Computed values

[r2SCAN] InGa2P2Bi (Cm): formation energy per atom = -0.26 eV/atom
[r²SCAN+rVV10] ScCoAl5 (P4/mmm) (remark: doubtful: it includes the strain energy of another functional's geometry): formation energy per atom = -0.49 eV/atom
[LAK] Zr2NbSb (Ama2) (remark: doubtful: it includes the strain energy of another functional's geometry): formation energy per atom = -0.32 eV/atom
[TM] GaMg2Ge (R3m) (remark: doubtful: it includes the strain energy of another functional's geometry): formation energy per atom = 0.05 eV/atom
[HSE06] Cs2K2OI2 (I4/mmm): formation energy per atom = -1.45 eV/atom
[LDA] TaPtSi (Pnma): formation energy per atom = -0.75 eV/atom
[r²SCAN+D4] Ga4Se5S (Cm): formation energy per atom = -0.71 eV/atom
[PET-OMat-S (machine-learned potential)] LaZnSi (P63/mmc): formation energy per atom = -0.65 eV/atom